First-principles data

When In5Al [Fmmm] is calculated with r2SCAN, the lattice constant a is 10.13 Å, the cell length b is 10.13 Å and the length of lattice vector c is 11.99 Å.